We ran transition-state theory on ωB97M-V//r²SCAN+rVV10 on the reaction H* + H* → H2(g) (recombinative desorption) at two bonded surface atoms (Ga-H and N-H) on otherwise clean GaN(10-10), with one Al atom in the nearest like top site that isn't bonded to the site (1.32 nm² cell) (remark: r2SCAN+rVV10 missed its lab check on barriers) and found that its log₁₀ of the first-order rate constant for barrier crossing at 700 °C, in s⁻¹ is 0.1, its log₁₀ of the first-order rate constant for barrier crossing at 900 °C, in s⁻¹ is 2.4 and its log₁₀ of the first-order rate constant for barrier crossing at 1100 °C, in s⁻¹ is 4.0.
When the reaction [C4H12NSi]H* + MoCl5 → [C4H12NSi]MoCl4* + HCl at a full inhibitor layer of bis(dimethylamino)dimethylsilane (bound by SiMe2(NMe2)2 + 2 H* → SiC4H13N* + C2H7N; 2.0 per nm²), less one molecule per cell, on amorphous WO<sub>3</sub> surface bearing 4.1 OH groups per square nanometer, a model of the native oxide on W metal (1.46 nm² cell, gas at 10 Pa) is calculated with transition-state theory on optB88-vdW//r²SCAN+rVV10 (remark: not checked against measurements; from a constrained structure, not a true saddle; one patch of a glass that a learned potential made; with estimated vibrations), the log10 of the net rate per site in s⁻¹ at 250 °C, ignoring competing reactions is -21.1, the log10 of the net rate per site in s⁻¹ at 400 °C, ignoring competing reactions is -13.7 and the log10 of the net rate per site in s⁻¹ at 550 °C, ignoring competing reactions is -10.9.
We ran RPBE ΔSCF on r²SCAN+rVV10 geometries on an S atom (in CH3S; bonded to C, and to 3 Mo of the surface) of reacted MeSH (split into CH3S (on Mo) and H (on Mo)) on Mo(110)-(2×1) with 0.5 ML of O in threefold hollow sites (coverage 0.89 per nm²) (remark: not checked against measurements; other products may be lower) and found that its core-level S 2p3/2 binding-energy shift (relative to S bonded to H and C in gaseous MeSH, after adding the adsorbate-free surface's work function) is -2.18 eV.
We ran HSE06 on the (V<sub>Si</sub> + O<sub>i</sub>) complex in Si (charge -1, spin 1/2, about C2v symmetry, nucleus: Si with 4 Si at 2.36 to 2.38 Å, 2.38 Å from the atom with the most spin, mean of 2 alike) (remark: rough, as it's sensitive to the k-mesh; the isotropic part lacks core polarization) and found that its weakest principal silicon-29 hyperfine coupling is -22.2 MHz, its intermediate-magnitude principal value of the ²⁹Si hyperfine tensor is -23.6 MHz and its ²⁹Si HF tensor principal value A<sub>ii</sub> (largest in magnitude) is -35.8 MHz.
We ran HSE06 on O<sub>i</sub> in alpha-quartz SiO<sub>2</sub> [No. 154] (in its lowest form at each charge) (remark: not checked against measurements) and found that its relaxation volume in charge state 0 is 16.2 Å3, its biaxial strain coefficient of the formation energy, (001) plane, tensile strain positive, charge state q = 0 is -33 meV/%, its strain sensitivity of the defect formation energy under [100] uniaxial tensile stress, signed minimum over orientations (q = 0) is -19 meV/% and its maximum ∂E<sub>form</sub>/∂ε over orientations, uniaxial tension along [100] with lateral relaxation, charge state 0 is -9 meV/%.
We ran DD-PBE0 on HSE06 geometries on B<sub>Hf</sub> in monoclinic HfO<sub>2</sub> (charge 0, spin 1/2, about C1 symmetry, nucleus: Hf with 7 O at 2.03 to 2.25 Å, 4.22 Å from the atom with the most spin) (remark: the isotropic part lacks core polarization) and found that its ¹⁷⁷Hf isotropic hyperfine parameter a<sub>iso</sub> is 31.3 MHz and its axial hyperfine constant b of hafnium-177 with A∥ = a + 2b is 5.06 MHz.
We ran harmonic transition-state theory on RPBE//rev-vdW-DF2 on the reaction O2* → 2 O* on Al/Ni-terminated NiAl(110) (remark: it probably has a faster way to split; no saddle, as the path falls straight to the products; a reactant or product has no intact minimum) and found that its base-10 logarithm of the per-site reverse rate constant in s⁻¹ at 300 °C and unit coverages is -24.9.
When the dissociation of H<sub>2</sub>CS into CH<sub>2</sub> and S in the gas phase is calculated with r²SCAN-D4//ωB97X-D3(BJ) (remark: not checked against measurements), the bond cleavage energy at 0 K is 5.33 eV.
We ran r2SCAN on a Ga atom (bonded to 5 O; 2.33 Å from the defect) at interstitial H (charge -1; as a hydroxyl; nearest metals Zn at 2.3 Å, Ga at 2.3 Å, In at 2.6 Å, Ga at 2.7 Å and Ga at 3.2 Å) in glassy InGaZnO<sub>4</sub> (remark: not checked against measurements; a learned potential made the glass; it may ionize in a larger cell; metals trap two of the electrons, and in HSE06 such forms are almost never as stable as charge +1; includes a lasting rearrangement of the glass; without the cell's charged background, about 0.2 eV higher per unit of positive charge; with the core hole its sign may differ) and found that its initial-state Ga 1s core-level binding energy shift relative to the Ga average in the defect-free film is 0.09 eV and its initial-state Ga 1s core-level binding energy shift relative to the same atom in the defect-free structure is -0.22 eV.
When an O atom (bonded to 3 In; 3.05 Å from the defect) at an O vacancy holding one H (charge +1; as H on metal; the missing O was bonded to 3 In and 1 Zn; nearest metals In at 1.9 Å, In at 2.5 Å, In at 2.5 Å, Zn at 2.6 Å and In at 3.3 Å) in a-In–Ga–Zn–O with cation ratio In:Ga:Zn = 5:1:3 is calculated with LAK on r²SCAN geometries (remark: such values missed their lab check; a learned potential made the glass; includes a lasting rearrangement of the glass), the C_Q(¹⁷O) is 4.22 MHz.
When the first intermediate in the aqueous cleavage of the Si-N bond of Si(OH)3-NH2 (a cluster model of silicon nitride) by OH⁻ (1 further explicit water, etchant at 1 mol/L, associative path; at this point: adduct) is calculated with ωB97M-V/SMD//B3LYP-D4, the Si-N Wiberg bond order (bond to the leaving group) is 0.69, the IAO atomic charge at the Si centre is 1.83 e and the IAO charge on the leaving N is -1.02 e.
When Sb<sub>Ga</sub> in GaP is calculated with DD-RSH-CAM, the Sb–P nearest-neighbour bond length for charge -1 is 2.55 Å and the off-centre displacement of the Sb atom at charge -1 is 0.82 Å.
When an O atom (bonded to 2 Zr at 2.03 to 2.09 Å and 1 Hf at 2.23 Å; 2.2 Å from the defect's centre; 2.8 Å into the orthorhombic Hf0.5Zr0.5O2 from the interface) at an O vacancy (charge +2; 1.8 Å into the orthorhombic Hf0.5Zr0.5O2 from the interface) in a stack of orthorhombic Hf<sub>0.5</sub>Zr<sub>0.5</sub>O<sub>2</sub>(100)/amorphous SiO<sub>2</sub> stack is calculated with PBEsol ΔSCF on HSE06 geometries (remark: atoms' shifts narrowly missed their lab check; one small model of the interface; the alloy is an ordered stand-in), the core-level O 1s binding-energy shift (relative to the mean line inside the orthorhombic Hf0.5Zr0.5O2 without the defect) is 0.26 eV, the initial-state part of the O 1s shift (relative to the mean line inside the orthorhombic Hf0.5Zr0.5O2 without the defect) is 0.31 eV and the core-hole screening contribution to the O 1s BE shift, referenced to the average over interior sites of defect-free o-Hf<sub>0.5</sub>Zr<sub>0.5</sub>O<sub>2</sub> is -0.05 eV.
We ran RPBE//rev-vdW-DF2 on c-C(CHC)CHCHCHCHCH/Ru(10-15) (remark: the same calculation in rev-vdW-DF2 missed its lab check) and found that its formation energy (reference species: CH<sub>4</sub>(g), H<sub>2</sub>(g)) is 8.77 eV.
When the mean line of the regular O atoms inside the amorphous GeO2 in a stack of GeO2 on Ge(001) (model 2) is calculated with PBEsol on HSE06 geometries (remark: one small model of the interface), the site-to-site standard deviation of the initial-state O 1s binding energy shift is 0.10 eV.
When OsZrSi [No. 62] (r2SCAN structure, axes b < a < c) is calculated with r²SCAN + Boltzmann transport with a constant mean free path (remark: not checked against measurements; it has a gap, or nearly one, in some functional, so may be no metal), the three-axis-averaged transverse orbital Δρ/ρ(0) at Bℓ = 100 T nm (ℓ the mean free path) is 2.7 %, the three-axis-averaged transverse orbital Δρ/ρ(0) at Bℓ = 1000 T nm (ℓ the mean free path) is 120 %, the ordinary (orbital) longitudinal magnetoresistance averaged over three axes at a field–mean-free-path product of 100 T nm is 0.41 % and the ordinary (orbital) longitudinal magnetoresistance averaged over three axes at a field–mean-free-path product of 1000 T nm is 6.7 %.